At the r2SCAN+D4 level, $\mathrm{V_{Ba}}^{×}$ in NaBa$_4$CuC$_2$O$_{10}$ [I-42m] (36 atoms per supercell) shows a M$_{tot}$ per cell of 2 Bohr magnetons and a largest on-site spin moment of 0.496 Bohr magnetons.

At the DFT-r2SCAN level, $\mathrm{Se_{N}}$ (next to 2 P) in Mg$_2$PN$_3$ [Cmc2$_1$] (1 out of 18) shows a M$_{tot}$ per cell of 1 Bohr magnetons and a largest on-site spin moment of 0.096 Bohr magnetons.

At the DFT-HSE06 level, a neutral O vacancy (site 4 of 4) in HfTiV2O8 [Imm2] (36-atom cell) shows a M$_{tot}$ per cell of 8 Bohr magnetons and a largest on-site spin moment of 1.523 Bohr magnetons.

According to DFT-r2SCAN, S substituting for Br (4-fold site) in Cs2Li3Br5 [C2/m] (1 in 15) has a M$_{tot}$ per cell of 1 Bohr magnetons and a largest on-site spin moment of 0.574 Bohr magnetons.

According to r2SCAN+rVV10, $\mathrm{As_{O}}$ (next to 1 Ni) in Ba$_3$NiO$_4$ [R-3c] (1 out of 16) has a M$_{tot}$ per cell of 7 Bohr magnetons and a largest on-site spin moment of 1.406 Bohr magnetons.

According to optB86b-vdW+U, $\mathrm{Mo_{V}}$ in MnBiVO$_5$ [P-1] (1 out of 4) has a M$_{tot}$ per cell of 0.999 Bohr magnetons and a largest on-site spin moment of 4.616 Bohr magnetons.

At the DFT-r2SCAN level, Si substituting for In in InNbO4 [Pnc2] (1 in 4) shows a M$_{tot}$ per cell of 1 Bohr magnetons and a largest on-site spin moment of 0.417 Bohr magnetons.

At the MS0 level, $\mathrm{Li_{i}}^{×}$ in K$_3$CuC$_4$N$_4$ [R3c] (24 atoms per supercell) shows a M$_{tot}$ per cell of 1 Bohr magnetons and a largest on-site spin moment of 0.076 Bohr magnetons.

According to DFT (LDA), $\mathrm{Li_{Si}}$ (site 2 of 2) in moganite (silica) [C2/c] (1 out of 18) has a M$_{tot}$ per cell of 3 Bohr magnetons and a largest on-site spin moment of 0.660 Bohr magnetons.

At the DFT-HSE06 level, a neutral Cu interstitial in Mn2ZnO6 [P-31m] (27-atom cell) (remark: doubtful) shows a M$_{tot}$ per cell of 13 Bohr magnetons and a largest on-site spin moment of 2.933 Bohr magnetons.

At the DFT-r2SCAN level, B-site Zn in AgBGeO4 [I-4, No. 82] (site fraction 1/4) shows a M$_{tot}$ per cell of 1 Bohr magnetons and a largest on-site spin moment of 0.138 Bohr magnetons.

According to DFT (LDA), $\mathrm{Se_{Ga}}$ in orthorhombic perovskite lanthanum gallate (1 out of 8) has a M$_{tot}$ per cell of 1 Bohr magnetons and a largest on-site spin moment of 0.603 Bohr magnetons.

According to DFT-HSE06, Te substituting for Bi in K2Ca2SbBi [P4mm] (1 in 4) (remark: doubtful) has a M$_{tot}$ per cell of 0.000 Bohr magnetons and a largest on-site spin moment of 0.000 Bohr magnetons.

According to DFT-PBEsol, $\mathrm{W_{Si}}$ (site 4 of 8) in 24R-silicon carbide (W doping level: 4.17%) has a M$_{tot}$ per cell of 2 Bohr magnetons and a largest on-site spin moment of 0.730 Bohr magnetons.

According to DFT (LDA), $\mathrm{V_{Mn}}^{×}$ in MnTiF$_6$ (manganese hexafluorotitanate) [Fm-3m] (32 atoms per supercell) has a M$_{tot}$ per cell of 13 Bohr magnetons and a largest on-site spin moment of 4.116 Bohr magnetons.

At the TM level, Zr substituting for Hf in Hf2FeIr2CuGa2 [P-4m2] (25% Zr) (remark: doubtful: the cells may differ in a second way, such as a distortion that only some of them made, so their differences needn't come from the stated change) shows a M$_{tot}$ per cell of 0.897 Bohr magnetons and a largest on-site spin moment of 0.712 Bohr magnetons.

According to DFT-HSE06, S substituting for Br in Cs2NpBr6 [Fm-3m] (1 in 24) (remark: not the ground state) has a M$_{tot}$ per cell of 11 Bohr magnetons and a largest on-site spin moment of 3.198 Bohr magnetons.

According to DFT-PBEsol, $\mathrm{Ir_{Fe}}$ in B20 iron monosilicide (1 out of 16) has a M$_{tot}$ per cell of 1 Bohr magnetons and a largest on-site spin moment of 0.120 Bohr magnetons.

At the DFT-PBEsol level, a neutral Zn vacancy in MgCd2ZnO4 [P1] (32-atom cell) (remark: doubtful: it relaxed to a cell whose proportions differ from the given one's by over 8%) shows a M$_{tot}$ per cell of 1.937 Bohr magnetons and a largest on-site spin moment of 0.253 Bohr magnetons.

According to vdW-DF-cx, $\mathrm{Ru_{Pb}}$ in litharge (lead(II) oxide) (1 out of 16) (remark: doubtful: the moment doesn't fit the electron count, so bands are partly filled on this k-mesh) has a M$_{tot}$ per cell of 2.143 Bohr magnetons and a largest on-site spin moment of 1.691 Bohr magnetons.

According to DFT-PBEsol, Fe substituting for Al in BaAl2O4 [P6322] (8.33% Fe) has a M$_{tot}$ per cell of 5 Bohr magnetons and a largest on-site spin moment of 3.782 Bohr magnetons.

According to mBEEF, $\mathrm{Ca_{Ni}}$ in NiO (nickel oxide) [R-3m] (1 out of 14) has a M$_{tot}$ per cell of 2 Bohr magnetons and a largest on-site spin moment of 1.563 Bohr magnetons.

At the BLYP level, Sb substituting for Pt in CsHPtF6 [C2] (1 in 4) shows a M$_{tot}$ per cell of 1 Bohr magnetons and a largest on-site spin moment of 0.309 Bohr magnetons.

At the r2SCAN+D3(BJ)-ATM level, $\mathrm{Hg_{Ga}}$ (site 2 of 3) in In$_5$Ga$_3$Se$_5$S$_3$ [P3m1] (Hg doping level: 16.7%) (remark: doubtful) shows a M$_{tot}$ per cell of 0.102 Bohr magnetons and a largest on-site spin moment of 0.033 Bohr magnetons.